Calculated properties

When the etch step (*Si)GeCl3 + *Si-Cl → *Si-*Si + GeCl4(g), where the two that stay were already bonded before the step (GeCl4 leaving, with a neighbour's Cl; once the site has reacted with 2 Cl2; Ge in place of the reacting Si atom) on mono-Cl-terminated Si(100)-(2×1) (one Cl bonded to each dimer atom) (1.18 nm² supercell) is calculated with RPBE//r²SCAN+rVV10 (remark: not checked against measurements; includes the strain of a crowded layer), the ΔE_rxn (separated products, best site found) is -2.71 eV and the ΔE_rxn before desorption of the products is -1.94 eV. We ran PBE0-D3(BJ)//ωB97X-D3(BJ) on the gas-phase dissociative ionization e⁻ + Ni(allyl)2 → Ni(allyl) + allyl⁺ + 2 e⁻ (remark: not checked against measurements) and found that its minimum energy thermochemically required for the reaction at 0 K is 11.45 eV. We ran r²SCAN with HSE06 band edges on the point defect Ni_Al in ordered In₀.₁₂₅Al₀.₈₇₅N (space group Cm) (ordered compound, not a random alloy, Wyckoff site 2a, 4 × N at d_avg = 1.91 Å) (remark: not converged with the cell's size; less sure for a partly filled d or f shell; a charge may not be stable; the host's gap may be too narrow; this method missed its lab check) and found that its (2+/+) charge transition level above the VBM is 0.00 eV and its (2+/+) charge transition level below the CBM is 4.53 eV. When a Ga₂Se₃ monolayer (α-In₂Se₃ prototype) (at -4% biaxial strain, in a form with sixfold metals and the middle anion centred (AbCaB), on the polar form's lattice) is calculated with HSE06 on r²SCAN+rVV10 geometries (remark: not checked against measurements), the E − E_polar is 325.88 meV per 5-atom cell.